Calculated properties

Within PW91, LuScAl2O6 (P21/c) (remark: doubtful: it includes the strain energy of another functional's geometry) is found to have an E_f of -3.22 eV atom⁻¹.
Sc2Ge2Se5 (P-3m1) was studied in DFT (LDA), where its hole effective mass (harmonic mean over directions) equals 0.652 mₑ, its polycrystalline shear modulus in the Voigt-Reuss-Hill approximation equals 25.61 GPa, its aggregate Young's modulus Y (VRH) equals 64.69 GPa, its c11 equals 109.7 GPa and its c12 equals 28.75 GPa.
Within WC, WCr3O12 (Pm) (remark: doubtful: it includes the strain energy of another functional's geometry) is found to have an E_f of -1.83 eV atom⁻¹.
In2GaAlSb4 (R3m) was studied in r2SCANh, where its computed minimum direct band gap equals 0.482 eV.
PbCa2F6 (P-3m1) was studied in DFT-PBEsol, where its E_f equals -3.40 eV atom⁻¹.
Within DFT (LDA), VNbSe4 (Cmmm) (+1% biaxial strain in the (001) plane) is found to have a net magnetic moment μ of 0.00 μ_B/atom.
Pb2BiTaO6 (I4/m) was studied in DFT (LDA) (remark: without LO-TO splitting), where its top zone-centre optical mode equals 783 cm-1.
Within MACE-MPA-0 (machine-learned potential), Bi4SeS (P-3m1) (remark: doubtful: it includes the strain energy of another functional's geometry) is found to have an E_f of -0.18 eV atom⁻¹.